DFT results

Ba₂Mg₄ZnIn₃ (P4̄m2) was studied in r²SCAN, where its unscreened Drude plasma frequency ħω_p equals 4.12 eV, its smallest eigenvalue of the unscreened plasma frequency tensor equals 3.62 eV, its ħω of the lowest plasmon equals 10.06 eV, its −ε′/ε″ (633 nm) equals 0.13, its percentage of solar radiation absorbed by an opaque slab equals 38 % and its VLT (10 nm film) equals 35 %.
VRh₆Pd (P4/mmm) was studied in r²SCAN, where its unscreened Drude plasma frequency ħω_p equals 5.98 eV, its smallest eigenvalue of the unscreened plasma frequency tensor equals 5.22 eV, its ħω of the lowest plasmon equals 9.16 eV, its −ε′/ε″ (633 nm) equals 0.71, its percentage of solar radiation absorbed by an opaque slab equals 21 % and its VLT (10 nm film) equals 9 %.
Within r²SCAN, ZrSiAs (P4/nmm) is found to have an unscreened Drude plasma frequency ħω_p of 4.94 eV, a smallest eigenvalue of the unscreened plasma frequency tensor of 2.33 eV, a ħω of the lowest plasmon of 18.69 eV, a percentage of solar radiation absorbed by an opaque slab of 49 %, a VLT (10 nm film) of 26 % and a hyperbolic window width of 0.00 eV.
Within r²SCAN, Hf₁₀NiSnSb₄ (I422) is found to have an unscreened Drude plasma frequency ħω_p of 2.27 eV, a smallest eigenvalue of the unscreened plasma frequency tensor of 1.70 eV, a ħω of the lowest plasmon of 18.02 eV, a −ε′/ε″ (633 nm) of 0.12, a percentage of solar radiation absorbed by an opaque slab of 45 % and a VLT (10 nm film) of 32 %.
CaCu (Cmcm) was studied in r²SCAN, where its unscreened Drude plasma frequency ħω_p equals 4.98 eV, its smallest eigenvalue of the unscreened plasma frequency tensor equals 3.96 eV, its ħω of the lowest plasmon equals 6.35 eV, its −ε′/ε″ (633 nm) equals 0.69, its percentage of solar radiation absorbed by an opaque slab equals 32 % and its VLT (10 nm film) equals 41 %.
filled skutterudite LaOs₄Sb₁₂ was studied in r²SCAN, where its unscreened Drude plasma frequency ħω_p equals 1.82 eV, its ħω of the lowest plasmon equals 16.33 eV, its percentage of solar radiation absorbed by an opaque slab equals 53 %, its VLT (10 nm film) equals 20 % and its ⟨ε_2^inter⟩ (800–2500 nm) equals 6.3.
Within r²SCAN, Y₄AgGa₁₂ (Im3̄m) is found to have an unscreened Drude plasma frequency ħω_p of 4.21 eV, a ħω of the lowest plasmon of 14.01 eV, a −ε′/ε″ (633 nm) of 0.42, a percentage of solar radiation absorbed by an opaque slab of 30 %, a VLT (10 nm film) of 14 % and a ⟨ε_2^inter⟩ (800–2500 nm) of 61.
Ca3Bi4 (Cmcm) was studied in r2SCAN+rVV10, where its unscreened Drude plasma frequency ħω_p equals 2.03 eV, its smallest eigenvalue of the unscreened plasma frequency tensor equals 1.45 eV, its ħω of the lowest plasmon equals 13.02 eV, its percentage of solar radiation absorbed by an opaque slab equals 49 %, its VLT (10 nm film) equals 26 % and its hyperbolic window width equals 0.28 eV.
CaYAl₄ (F4̄3m) was studied in r²SCAN, where its unscreened Drude plasma frequency ħω_p equals 4.38 eV, its ħω of the lowest plasmon equals 13.82 eV, its percentage of solar radiation absorbed by an opaque slab equals 39 %, its VLT (10 nm film) equals 15 % and its ⟨ε_2^inter⟩ (800–2500 nm) equals 36.
La₂Pt₄AsP₃ (P4̄m2) was studied in r²SCAN, where its unscreened Drude plasma frequency ħω_p equals 3.99 eV, its smallest eigenvalue of the unscreened plasma frequency tensor equals 2.83 eV, its ħω of the lowest plasmon equals 15.36 eV, its percentage of solar radiation absorbed by an opaque slab equals 48 %, its VLT (10 nm film) equals 32 % and its hyperbolic window width equals 0.00 eV.
Within r²SCAN, Mg2Ir3Sn (P-3m1) is found to have an unscreened Drude plasma frequency ħω_p of 5.79 eV, a smallest eigenvalue of the unscreened plasma frequency tensor of 5.51 eV, a ħω of the lowest plasmon of 18.51 eV, a −ε′/ε″ (633 nm) of 0.01, a percentage of solar radiation absorbed by an opaque slab of 42 % and a VLT (10 nm film) of 27 %.
La₄C₂Cl₅ (Immm) was studied in r2SCAN+rVV10, where its unscreened Drude plasma frequency ħω_p equals 1.84 eV, its smallest eigenvalue of the unscreened plasma frequency tensor equals 0.16 eV, its ħω of the lowest plasmon equals 1.07 eV, its onset of interband transitions equals 0.51 eV, its above-plasmon transparency window width equals 0.38 eV and its percentage of solar radiation absorbed by an opaque slab equals 73 %.